* non-crystalline SiO2 with 4.1 surface OH groups per square nanometer, Si2Cl6 adsorbed, A = 1.45 nm² per cell: transition-state theory on HSE06-D3(BJ)//r²SCAN+rVV10 (remark: not checked against measurements; one patch of a glass that a learned potential made; the slab has a lower form) kB T² d ln k_des/dT for molecular desorption at 250 °C 0.86 eV, log10 of the rate constant for non-dissociative desorption in s⁻¹ at 150 °C 6.8, log10 of the rate constant for non-dissociative desorption in s⁻¹ at 250 °C 8.8, log10 of the rate constant for non-dissociative desorption in s⁻¹ at 350 °C 10.1, log10 of the rate constant for non-dissociative desorption in s⁻¹ at 450 °C 11.0
* W(110) (clean surface), bis(ethylbenzene)molybdenum adsorbed on a full inhibitor layer of (dimethylamino)trimethylsilane (bound by SiMe3(NMe2) → SiC5H14N* + ½ H2; 2.0 per nm²), less one molecule per cell,, A = 1.48 nm² per cell: transition-state theory on rev-vdW-DF2//r²SCAN+rVV10 (remark: not checked against measurements; a structure isn't fully relaxed; with estimated vibrations) kB T² d ln k_des/dT for molecular desorption at 250 °C 2.28 eV, log10 of the rate constant for non-dissociative desorption in s⁻¹ at 150 °C -7.3, log10 of the rate constant for non-dissociative desorption in s⁻¹ at 250 °C -2.1, log10 of the rate constant for non-dissociative desorption in s⁻¹ at 350 °C 1.4
* amorphous Si3N4 with 4.3 NH2 and 4.3 NH per 100 Å² of surface, RuO4 adsorbed on a full inhibitor layer of CF3COOH (bound by CF3COOH + NH2* → C2O2F3* + NH3; 3.4 per nm²), A = 1.16 nm² per cell: transition-state theory on rev-vdW-DF2//r²SCAN+rVV10 (remark: not checked against measurements; one patch of a glass that a learned potential made; the slab has a lower form; with estimated vibrations) kB T² d ln k_des/dT for molecular desorption at 250 °C 0.28 eV, log10 of the rate constant for non-dissociative desorption in s⁻¹ at 150 °C 12.0, log10 of the rate constant for non-dissociative desorption in s⁻¹ at 250 °C 12.7, log10 of the rate constant for non-dissociative desorption in s⁻¹ at 350 °C 13.1